DFT results

With DFT (PBEsol), we obtain for InTiAs<sub>2</sub> in #156 a total magnetic moment per atom of 0.20 μB per atom.

Calculations on a sheet of VSnSe4 in P2/m (2 layers) with optB88-vdW yield a total magnetic moment per atom of 0.14 μB per atom.